Computed values

Q: What does HSE06 ΔSCF on r2SCAN geometries give for the Cl-As pair ($\mathrm{Cl_{C}}$–$\mathrm{As_{Si}}$) in 4H-silicon carbide (P6$_3$mc) (4H polytype, charge 0, on the Si site with 4 C at 1.89 to 1.90 Å and the C site with 4 Si at 1.88 to 1.90 Å, atom: Cl with 3 Si at 2.18 to 2.60 Å and 1 As at 2.76 Å, part of the defect) (remark: such values missed their lab check, which had only other elements)?
A: The Cl 2p BE shift referenced to the chlorine-on-carbon defect with charge +3 is -2.21 eV.